Calculated properties

Task: estimate the r²SCAN result for IrAl3 (P2/c, No. 13).
Answer: density of states within about 0.2 eV of the Fermi energy 0.270 states/eV per atom

Q: What does mBEEF give for half-Heusler TiIrAs (2 GPa)?
A: The calculated energy gap is 1.0 eV.

Task: estimate the DD-PBE0 result for GaAl3BP5 (R3m).
Answer: calculated Eg^dir 1.615 eV

Q: What does HSEsol give for ordered Mg0.4Hg0.2Zn0.4Se (R3m, No. 160)?
A: The calculated Eg^dir is 1.367 eV.